* V-Ni-Pd compound V<sub>4</sub>NiPd (space group No. 65), +1.5% (001) biaxial strain: PBEsol (remark: without LO-TO splitting) ω<sub>max</sub>(Γ) 296 cm-1
* HfOHI (space group No. 166): rVV10 B<sub>0</sub> 55 GPa
* L10 VIr (space group No. 123), -0.5% (100) biaxial strain: HSE06 calculated band gap E<sub>g</sub> 0.00 eV
* Co-Ag compound CoAg<sub>7</sub> (space group No. 69): HSE12s net spin moment 0.00 Bohr magnetons per atom